Relaxed structures from a DFT study of the aqueous cleavage of the Si-O bond of Si(OH)F2-OSiH3 (a cluster model of SiO2) by water; 2 further explicit waters

They can include metastable forms and fragments. Learned potentials proposed many of the starting structures.

The reactants' complex (2 F, 10 H, 5 O and 2 Si atoms, singlet), relaxed in B3LYP-D4 in a continuum of water:
19
pbc="F F F"
O 0.466 0.781 1.611
Si -0.713 1.768 1.161
F -0.298 3.303 1.336
F -1.923 1.564 2.182
O -1.229 1.57 -0.338
Si -1.366 0.654 -1.714
O 1.32 -2.201 -0.744
O -0.217 -2.025 1.535
O 2.346 0.209 -0.052
H 1.239 0.597 0.967
H -0.088 0.716 -2.457
H -2.464 1.233 -2.518
H -1.676 -0.743 -1.339
H 0.764 -2.198 -1.538
H 0.687 -2.224 0.015
H -0.054 -1.076 1.707
H -1.176 -2.094 1.41
H 2.02 -0.655 -0.42
H 2.363 0.822 -0.804

The products' complex (2 F, 10 H, 5 O and 2 Si atoms, singlet), relaxed in B3LYP-D4 in a continuum of water:
19
pbc="F F F"
O -0.803 -2.079 0.094
Si 0.312 -2.2 1.245
F 1.397 -3.323 0.882
F -0.425 -2.804 2.536
O -0.292 -0.091 -1.576
Si 1.28 0.194 -2.039
O -1.659 1.896 -0.401
O 1.136 -0.871 1.584
O 0.005 1.466 1.782
H -0.672 -1.364 -0.592
H 1.984 -1.103 -1.923
H 1.905 1.206 -1.154
H 1.333 0.671 -3.443
H -1.601 2.779 -0.803
H -2.609 1.728 -0.287
H -0.828 0.668 -1.221
H 0.678 0.027 1.663
H -0.633 1.645 1.053
H -0.509 1.556 2.6

An intermediate (2 F, 10 H, 5 O and 2 Si atoms, singlet), relaxed in B3LYP-D4 in a continuum of water:
19
pbc="F F F"
O 1.379 -0.298 -0.678
Si 0.233 0.054 0.505
F 0.268 -1.585 1.061
F 0.139 1.63 -0.101
O 0.676 0.612 2.004
Si 1.016 -0.086 3.457
O -2.001 0.561 -2.263
O -1.413 -0.132 0.105
O 0.33 0.332 -3.137
H 1.697 -1.213 -0.653
H 2.175 -1.008 3.36
H -0.155 -0.825 3.99
H 1.356 1.013 4.393
H -1.775 -1.008 0.309
H -2.29 1.49 -2.306
H -1.045 0.486 -2.721
H -1.845 0.314 -1.265
H 0.435 -0.415 -3.748
H 0.82 0.078 -2.311

An intermediate (2 F, 10 H, 5 O and 2 Si atoms, singlet), relaxed in B3LYP-D4 in a continuum of water:
19
pbc="F F F"
O -0.478 -2.501 0.207
Si 0.708 -1.399 -0.128
F 1.964 -2.51 0.036
F 1.114 -1.084 -1.674
O -0.712 -0.199 -0.359
Si -2.327 -0.407 0.114
O 1.327 -0.355 1.01
O 1.631 2.385 0.697
O -0.124 2.042 -1.29
H -0.18 -3.388 0.459
H -2.935 0.923 -0.113
H -2.384 -0.762 1.545
H -2.988 -1.418 -0.732
H 2.154 -0.664 1.411
H 1.529 1.43 0.915
H 1.266 2.862 1.458
H 0.558 2.329 -0.622
H -0.464 0.733 -0.794
H 0.339 1.983 -2.14
